Simulation summary

Task: estimate the rev-vdW-DF2 result for the reaction (Cp)* → cyclo[CCHCHCHCH]* + H* on Si-terminated MnP-type RhSi(011) (axes b < a < c) precovered with 12.6 Si per nm² (slab area 1.58 × 10⁻¹⁴ cm² per cell) (remark: this method missed its lab check on clean surfaces' barriers; the barrier may be too high, as the path starts above the reactants' lowest state; the surface itself rearranges; the search may have missed a lower arrangement of the layer; the clean surface was searched harder than the layer).
Answer: energy of the transition state less that on the clean surface, both relative to the gas 0.15 eV

Task: estimate the HSE06 on r2SCAN+rVV10 geometries result for GaN:Mg,Ge (16.7 and 16.7 cat%, respectively), layered hexagonal structure with the layers fixed flat (0 GPa, Ga32Mg8Ge8N48 quasirandom supercell, single configuration) (remark: not checked against measurements).
Answer: highest filled level relative to the wurtzite phase's (aligned at the anions) 0.22 eV and lowest empty level relative to the wurtzite phase's (aligned at the anions) -0.04 eV

Q: What does HSE06 hybrid DFT give for a Si dangling bond (Si_3≡Si•) with added F near the HfSiO4/Si(001) interface (0.7 Å deep in Si, interface 1, top HfSiO4/Si(001) interface) (remark: one site in one model)?
A: The net spin moment (charge state 0) is 0.00 μB, the length of the F atom's shortest bond, to Si (charge state 0) is 1.599 Å and the intrinsic atomic orbital (IAO) charge of the F atom (charge state 0) is -0.53 e.

Q: What does LAK on r2SCAN geometries give for an O atom (bonded to 2 In, 1 Ga and 1 Zn; 3.23 Å from the defect) at an O vacancy with one H 3.2 Å away (charge -1; as H on metal; the missing O was bonded to 1 In, 1 Ga and 2 Zn; the metals nearest to the vacant site are Ga at 1.5 Å, In at 1.9 Å, Zn at 2.2 Å, In at 3.0 Å and In at 3.6 Å) in amorphous In-Ga-Zn oxide (In:Ga:Zn = 2:1:2) (remark: such values missed their lab check; a learned potential made the glass; metals trap two of the electrons, and in HSE06 such forms are almost never as stable as charge +1)?
A: The quadrupole coupling C_Q of ¹⁷O is 2.96 MHz.